1. BiAsTeSe2 [R3m, rhombohedral], mobile electrons: r2SCAN + SOC (remark: The undoped crystal's own electrons and holes change the coefficient by 10 μV/K or more up to 10¹⁹ per cm³ at 600 K and up to 10¹⁹ at 900 K, and the second set's often at heavier doping and lower temperature too. Those values hang on the gap, and on giving electrons and holes the same relaxation time. r2SCAN usually makes a gap too narrow. HSE06 gives these bands a gap of 0.24 eV) Seebeck coefficient S at T = 600 K and doping concentration 1e+18 cm⁻³ -91 uV/K, Seebeck coefficient S at T = 600 K and doping concentration 1e+19 cm⁻³ -170 uV/K, Seebeck coefficient S at T = 600 K and doping concentration 1e+20 cm⁻³ -103 uV/K